Computed values

Task: estimate the r2SCAN with HSE06 band edges result for S at the O position (SO) in orthorhombic MgSeO4 [Cmcm] (site 8f at 0 0.24 0.04).
Answer: zero-phonon line for electron capture in charge state +1 1.97 eV, reorganization energy for electron capture by the q = +1 defect 0.77 eV, avg. phonon energy (e⁻ capture at q = +1) 71 meV, lower bound on the HR factor for electron capture at charge +1 10.9, classical NMP barrier (e⁻ capture, initial charge state +1) 0.47 eV and luminescence peak if a centre of charge +1 captures an electron radiatively 1.20 eV

Q: What does r2SCAN+rVV10 with HSE06 band edges give for F at the O position (FO) in monoclinic C8H7KO2S [P21/c] (site 4e at 0.1 0.06 0.66) (remark: further charges may be stable)?
A: The zero-phonon line for electron capture in charge state +1 is 2.87 eV, the reorganization energy for electron capture by the q = +1 defect is 0.60 eV, the avg. phonon energy (e⁻ capture at q = +1) is 68 meV, the lower bound on the HR factor for electron capture at charge +1 is 8.8, the classical NMP barrier (e⁻ capture, initial charge state +1) is 2.15 eV and the luminescence peak if a centre of charge +1 captures an electron radiatively is 2.27 eV.

Task: estimate the hybrid DFT (HSE06) result for In at the Nb position (InNb) in zeta-Nb2O5 (remark: further charges may be stable).
Answer: zero-phonon line for electron capture in charge state -1 2.77 eV, reorganization energy for electron capture by the q = -1 defect 1.65 eV, avg. phonon energy (e⁻ capture at q = -1) 51 meV, lower bound on the HR factor for electron capture at charge -1 32.3, classical NMP barrier (e⁻ capture, initial charge state -1) 0.19 eV and luminescence peak if a centre of charge -1 captures an electron radiatively 1.13 eV

Task: estimate the r2SCAN with HSE06 band edges result for In vacancy in Cu2ZnIn2S5 [Cm] (site 2a at 0.8 0 0.82) (remark: further charges may be stable).
Answer: zero-phonon line for electron capture in charge state -2 0.36 eV, reorganization energy for electron capture by the q = -2 defect 0.20 eV, avg. phonon energy (e⁻ capture at q = -2) 25 meV, lower bound on the HR factor for electron capture at charge -2 7.9 and classical NMP barrier (e⁻ capture, initial charge state -2) 0.03 eV